First-principles data

the aqueous oxidation of the Si-Si bond of SiF3-SiF3 (a cluster model of silicon) by H2O2, 3 further explicit waters, etchant at 1 mol/L, an alternative to the lowest path found, multistep oxidation
functional: ωB97M-V/C-PCM//B3LYP-D4
remark: this method missed its lab check
Gibbs energy of activation at 25 °C taken as the largest increase from the reactants or any preceding minimum: 23.8 kJ/mol

hydrolytic Si–N scission mediated by aqueous H3PO4 in a SiF3-NHSiF3 cluster representing silicon nitride, 3 additional explicit water molecules, 1 M etchant, associative pathway, not the lowest path found
functional: ωB97M-V/C-PCM//B3LYP-D4
remark: this method missed its lab check; rough, as a constrained structure stands in for a saddle; ωB97M-V's Si-N barriers are far below those from measured etch rates
Gibbs energy of activation at 25 °C taken as the largest increase from the reactants or any preceding minimum: 43.4 kJ/mol